With r2SCAN+rVV10, we obtain for Mn substituting for Fe in WFeCo2 in P4/mmm (1 in 8) an electronic density of states near the Fermi level (within about 0.4 eV) of 0.563 states/eV per atom, a spin polarization ratio near the Fermi energy of -18.43 %, a total magnetization of the cell of 16.29 Bohr magnetons and a maximum local spin moment of 2.260 Bohr magnetons. Calculations on Ca$_{3}$ClN$_{7}$Ta$_{3}$W in Cm, #8 (small pair separation) with r²SCAN yield a closest separation of the Cl atom pair of 3.377 Å. With GGA-PBEsol, we obtain for the MnTa$_{2}$(001) surface in I4/mmm, #139 (14.5 Å thick) a surface energy σ of 3.4 J m-2. Calculations on neutral Va$_{\mathrm{Hg}}$ in BaHgNaSb in F-43m, #216 (32 atoms per supercell, pure elements as reference) with HSE06 (remark: doubtful: it includes the strain energy of another functional's geometry) yield a formation energy of 0.2 eV. With TM, we obtain for neutral Va$_{\mathrm{Al}}$ (next to 3 Ag and 9 Al) in Ag$_{3}$Al$_{5}$ in P2/m, #10 (supercell size: 32 atoms, chemical potential limit: Ag-rich) (remark: doubtful: it includes the strain energy of another functional's geometry) a formation energy of 1.1 eV. Calculations on GaInLa in P-62m, #189 with GGA-PBEsol yield a formation enthalpy of -0.6 eV per atom. With HSE06, we obtain for Br substituting for S (site 6 of 8) in HfSn2PtS8 in P3m1 (1 in 24) (remark: doubtful: it includes the strain energy of another functional's geometry) a substitutional energy of 0.5 eV. Calculations on neutral O$_{\mathrm{i}}$ in CoIrO$_{6}$Sr in P312, #149 (27-atom simulation cell) with r²SCAN (remark: doubtful: the cell isn't fully relaxed) yield a spin polarization ratio near the Fermi energy of 29.34 %. Calculations on Cd substituting for Na in Na4BeAlSi4O12Cl in I-4 (1 in 8) with r²SCAN yield a total magnetization of the cell of 1 Bohr magnetons and a maximum local spin moment of 0.246 Bohr magnetons. Calculations on Pb$_{\mathrm{Pt}}$ in Pt$_{2}$Si$_{3}$ in P6$_{3}$/mmc, #194 (site fraction 1/12) with GGA-PBEsol yield an electronic density of states near the Fermi level (within about 0.4 eV) of 0.303 states/eV per atom. Calculations on CuMn2Sn2 in Pmma with TM (remark: doubtful: it includes the strain energy of another functional's geometry) yield a formation enthalpy of 0.0 eV per atom. With r2SCAN+D3(BJ), we obtain for the AgBaF$_{6}$(010) surface in C2/m, #12 (7.7 Å thick) a vacuum work function of 8.0 eV. Calculations on Pb substituting for Au in L12 AuCu3 in Pm-3m (1 in 8) with GGA-PBEsol (remark: doubtful) yield a substitutional energy of 1.3 eV. Calculations on the NbO$_{4}$V(100) surface in Cmm2, #35 (13.1 Å thick) with GGA-PBEsol yield a surface energy σ of 0.7 J m-2. Calculations on BiLuO$_{4}$ in C2/c, #15 with SevenNet-l3i5 (machine-learned potential) yield a bulk modulus of 114 GPa. Calculations on the (10-10) surface of Ta2IrAl3 in P63/mmc (8.9 Å film) with r²SCAN yield a vacuum work function of 4.0 eV. Calculations on Au substituting for Ru in ScHfRuNi in F-43m (1 in 8) with r2SCAN+rVV10 yield a substitutional energy of 0.6 eV. Calculations on GeHfY in P4/nmm, #129 with r2SCAN+SOC yield an electronic density of states near the Fermi level (within about 0.4 eV) of 0.687 states/eV per atom. Calculations on a (001) film of HfO$_{4}$V (t$_{film}$ ≈ 10 Å, surface ∥ parent {110}_tet, S replacing the outermost O) with mBEEF (remark: doubtful) yield a vacuum work function of 7.0 eV. Calculations on the CuSi$_{4}$Zr$_{2}$(001) surface in Cmcm, #63 (5.5 Å thick) with GGA-PBEsol yield a vacuum work function of 4.3 eV. With HSEsol, we obtain for C$_{\mathrm{N}}$ in InNY$_{2}$ in R-3m, #166 (site fraction 1/7) an electronic density of states near the Fermi level (within about 0.4 eV) of 0.411 states/eV per atom. Calculations on neutral Va$_{\mathrm{Cu}}$ (site 1 of 5) in Cu$_{5}$Ni in Amm2, #38 (supercell size: 36 atoms, chemical potential limit: Ni-rich) with r2SCAN+rVV10 yield a formation energy of 1.5 eV. Calculations on neutral Va$_{\mathrm{Ca}}$ (site 1 of 3) in Ca$_{5}$CoO$_{6}$ in C2/m, #12 (36-atom simulation cell) with GGA-PBEsol (remark: doubtful) yield a calculated largest energy gap near the Fermi level of 0.480 eV. With HSE06, we obtain for AsIn$_{6}$NP$_{4}$ in R3, #146 a formation enthalpy of -0.2 eV per atom. With BEEF-vdW, we obtain for In substituting for Ti in Ba2ZrTiO6 in Fm-3m (1 in 4) a substitutional energy of 6.6 eV. With LDA (VWN), we obtain for Ca2BiAs in P4/mmm (remark: doubtful) an electronic density of states near the Fermi level (within about 0.2 eV) of 0.402 states/eV per atom and an average Fermi velocity of 8.571 10⁵ m/s. Calculations on Ag$_{2}$AlCu in P4mm, #99 with GGA-PBEsol yield a θ$_{D}$^el of 284.4 K. Calculations on the Pt$_{2}$Ru$_{5}$(010) surface in Immm, #71 (9.5 Å thick) with GGA-PBEsol yield an electronic density of states near the Fermi level (within about 0.2 eV) of 1.269 states/eV per atom. With GGA-PBEsol, we obtain for GaPt$_{9}$V$_{2}$ in P4/mmm, #123 a formation enthalpy of -0.5 eV per atom. With SCAN, we obtain for Ge$_{\mathrm{O}}$ in Li$_{2}$O in Fm-3m, #225 (site fraction 1/16) (remark: doubtful: it includes the strain energy of another functional's geometry) a substitutional energy of 10.8 eV. Calculations on a (11-20) film of As$_{2}$Mg$_{2}$Y (~11 Å thick, indexed on the ordered crystal's axes, outermost Mg replaced by In) with TASK yield a vacuum work function of 3.2 eV. With HSE06, we obtain for Zn$_{\mathrm{Ga}}$ (10-fold site) in Ga$_{5}$Mo in C2/c, #15 (site fraction 1/30) (remark: doubtful: it includes the strain energy of another functional's geometry) a substitutional energy of -0.2 eV.